Calculated properties

compound; symmetry; case; functional; result
In3Ga3P4As2; P3m1; -; PET-MAD-S 1.6+D3(BJ) (machine-learned potential); "minimum optical phonon frequency ω_min at the Γ point (imaginary modes negative) 34.41 cm⁻¹; isotropic average of the lattice thermal conductivity tensor at room temperature 18.82 W/(m·K); 300 K lattice thermal conductivity (LTC) transverse to the c axis 22.25 W/(m·K); c-axis component of the lattice thermal conductivity tensor at room temperature 11.94 W/(m·K); orientation-averaged phonon thermal conductivity at room temperature for isotopically pure material 19.04 W/(m·K)"
rhombohedral In7P4Sb3; R3m; -; PET-OMAD-S (machine-learned potential); minimum optical phonon frequency ω_min at the Γ point (imaginary modes negative) 22.78 cm⁻¹
trigonal Zr3W2AlC2 (zirconium tungsten aluminum carbide); P3m1; -; PBEsol; minimum optical phonon frequency ω_min at the Γ point (imaginary modes negative) -28.31 cm⁻¹
GaAlAsSb; P3m1; at 6 GPa; PBEsol; "minimum optical phonon frequency ω_min at the Γ point (imaginary modes negative) 34.15 cm⁻¹; isotropic average of the lattice thermal conductivity tensor at room temperature 17.13 W/(m·K); 300 K lattice thermal conductivity (LTC) transverse to the c axis 18.64 W/(m·K); c-axis component of the lattice thermal conductivity tensor at room temperature 14.10 W/(m·K); orientation-averaged phonon thermal conductivity at room temperature for isotopically pure material 17.33 W/(m·K)"